PBE+D2 run on InGaO3 (space group R-3) finished: theoretical band gap = 1.47 eV [experiment: InGaO3 (β-Ga2O3 type, C2/m): band gap 3.3 eV (approximate)]